Computed values

Compound, Space group, Case, Theory, Remark, Result
MoP, P-6m2, "Ni migration by the vacancy mechanism, on P's site, paired with a vacancy of P", DFT-r2SCAN, -, Bader atomic charge of nickel in the transition-state configuration -0.42 e; Ni magnetic moment at the saddle point 0 Bohr magnetons; saddle-point relaxation volume -3.3 Å³; d_min(Ni-Mo) at the TS 2.48 Å; d_min(Ni-P) at the TS 3.07 Å
Ru(0001) surface with a 1/4 ML p(2×2) oxygen adlayer in hcp hollow sites, -, "C atom (in C8H20N2Si; bonded to 2 H, N and C; C-N 1.47 Å, C-C 1.52 Å; one of 2 alike) of reacted SiH2(NEt2)2 (split into C8H20N2Si (on O and Ru) and 2 × H (on Ru)), coverage 0.57 per nm²", r2SCAN ΔSCF on r2SCAN+rVV10 geometries, "its lab check passed, but had no case like this; other products may be lower", "binding energy of the C 1s photoemission line (zero at the Fermi level, calibrated using one measured line) 285.37 eV"
B on Si's site with added H near the interface of pseudomorphic Si0.75Ge0.25 on Si(001), -, 3.4 Å into the Si0.75Ge0.25 from interface 1, DFT-HSE06, one site in one model; not checked against measurements, passivation energy ΔE_pass w.r.t. molecular H2 at EF − E_VBM = Eg/2 in Si0.75Ge0.25 (< 0 if exothermic) 0.71 eV
Sn–N bond scission in SnF3-NHSn(OH)3 (oxidized Sn nitride surface cluster) by aqueous H2O2 with retention of the O–O bond, -, "3 further explicit waters, etchant at 1 mol/L, a path on which the metal first binds the new group", LC-ωPBE-D3(BJ)/SMD//B3LYP-D4, "this method missed its lab check; includes the metal's uptake of water; the metal may hold too few waters; forms with a further bridge, which can be much lower, were left out", "G_rel of the product complex (25 °C, reference: infinitely separated reactants) -172.5 kJ/mol"
Rh(CH3C(O)CHC(CH2)O)(CO)2(a) → Rh(CO)2(a) + CH3C(O)CHC(CH2)O(a) on rhodium (100), -, -, r2SCAN+rVV10//rev-vdW-DF2, the same calculation in rev-vdW-DF2 missed its lab check, reaction barrier measured from the adsorbed reactant 0.46 eV
monoclinic zirconia, P2_1/c, "Sc atom occupying a Zr lattice site next to a Cl atom occupying an O lattice site, charge -1, spin 1/2, on the O site with 3 Zr at a mean 2.09 Å, about C1 symmetry, nucleus: Zr with 7 O at 2.03 to 2.30 Å, 4.0 Å from the atom with the most spin", DFT-HSE06, "hardly checked against measurements for such a metal; much of the isotropic part may be the PAW potential's error; the isotropic part is numerically unsure by about 3 MHz; the orbital term is left out, and may be large; the isotropic part lacks core polarization", isotropic component of the ⁹¹Zr hyperfine tensor 4.93 MHz
aqueous cleavage of the Ge-O bond of Ge(GeH3)3-OH (a cluster model of germanium) by HF2⁻, -, "3 further explicit waters, etchant at 1 mol/L, associative path", LC-ωPBE-D3(BJ)/SMD//B3LYP-D4, "this method missed its lab check; no saddle was found, so a constrained structure stands in for it", Gibbs energy ΔG of the Ge–O bond-breaking transition state TS3 at 25 °C referenced to infinitely separated reactants 31.3 kJ/mol
Si-terminated HfSi(210) (lattice constants b < c < a) with adsorbed CN, -, -, rev-vdW-DF2, this method missed its lab check, "formation energy referenced to gas-phase CH4, NH3 and H2 1.80 eV"
dissociation of [Co(C2O4)(H2O)4]⁺ into [Co(C2O4)(OH)(H2O)3] and H⁺ in aqueous solution, -, "ligand, in any protonation state: oxalate", r2SCAN-D4/SMD//B3LYP-D4 with no outer waters and a literature proton hydration energy, the same calculation in ωB97M-V/SMD missed its lab check; the method's mean absolute error on like measurements is 4.0 log units, pKa (25 °C) -0.5
otherwise clean GaP(110), -, "reaction SH* → S* + H* (decomposition of an adsorbed fragment; the group's H moves to a surface P atom that is three or more bonds from its site, and its S atom bonds to a surface Ga atom that is two bonds from its site) at two bonded surface atoms (Ga-SH and P-H), 1.25 nm² cell", transition-state theory on RPBE//r2SCAN+rVV10, r2SCAN+rVV10 missed its lab check on barriers, base-10 logarithm of the first-order rate constant in s⁻¹ from the initial state at 400 °C 6.5; base-10 logarithm of the first-order rate constant in s⁻¹ from the initial state at 550 °C 7.4; base-10 logarithm of the first-order rate constant in s⁻¹ from the initial state at 700 °C 8.1
entrance-channel complex of the gas-phase ZrCl4 + CH3SH → Zr(CH3S)Cl3 + HCl protolysis, -, singlet, ωB97X-D3(BJ), -, H–Cl distance (bond formed in the reaction) 3.31 Å; hydrogen-chlorine bond order from Mayer analysis for the bond that the reaction forms 0.00
(2×1)-reconstructed Si0.5Ge0.5(100) surface with each dimer atom terminated by one hydrogen atom, -, "etch step (*Si)GeF3 + HF(g) + H2O(g) → *SiH + GeF4(g) + H2O(g) (HF breaking the last Ge-Si back bond, with H2O as the proton's relay; once the site has reacted with 2 HF), at the Ge that starts bonded to F at 1.73, F at 1.75, F at 1.75 and Si at 2.39 Å, whose 2.39 Å bond breaks, 1.22 nm² cell", RPBE//r2SCAN+rVV10, not checked against measurements; may include the relief of strain in an etched pit; one random arrangement of the alloy, net energy change from isolated reactants to isolated products -0.34 eV; ΔE (separated reactants → adsorbed products) -0.16 eV; total desorption energy of the two gaseous products -0.18 eV
amorphous In-Ga-Zn-O (In:Ga:Zn = 3:2:1), -, "O atom (bonded to 3 In at 2.05 to 2.12 Å), defect-free, quenched sample 4", DFT-r2SCAN, such values missed their lab check; a learned potential made the glass, ¹⁷O QCC (C_Q) 5.39 MHz; ηQ 0.20
Al3Sc, Pm-3m, "randomly placed In atoms on Al sites, 5.8 per 100 lattice sites, or 8% of the Al sites, atoms at rest, averaged over directions", LDA + Kubo-Greenwood on PBEsol geometries, the extrapolation to zero broadening is over 20% unsure, residual resistivity ρ0 4.3 μΩ cm; residual resistivity per unit defect concentration 0.75 μΩ cm per % of sites
amorphous In-Ga oxide (In:Ga = 1:5), -, "Ga atom (bonded to 4 O; 3.57 Å from the defect) at an O vacancy (charge 0; the missing O was bonded to 2 In and 2 Ga; nearest metals Ga at 1.0 Å, Ga at 2.2 Å, In at 2.2 Å, In at 2.8 Å and Ga at 3.2 Å)", LAK on r2SCAN geometries, such values missed their lab check; a learned potential made the glass, C_Q(⁷¹Ga) 20.8 MHz
"free-standing ZrO2 slab (parent phase: polar orthorhombic Pca21, orientation: (111), cation layers: 6)", -, "polar axis c, 1×2 cell, with 2 × (OH⁻ added on the positive face and H⁺ added on the negative face), doped with 2 La for Zr and 1 O vacancy per 92 Å² cell, dopants in the middle layers", r2SCAN+rVV10, not checked against measurements, "average bond-vector change from doping in cation layer 1, counting from the positively polarized face 0.21 Å; average bond-vector change from doping in cation layer 2, counting from the positively polarized face 0.32 Å; average bond-vector change from doping in cation layer 3, counting from the positively polarized face 0.33 Å; average bond-vector change from doping in cation layer 4, counting from the positively polarized face 0.09 Å; average bond-vector change from doping in cation layer 5, counting from the positively polarized face 0.02 Å; average bond-vector change from doping in cation layer 6, counting from the positively polarized face 0.01 Å"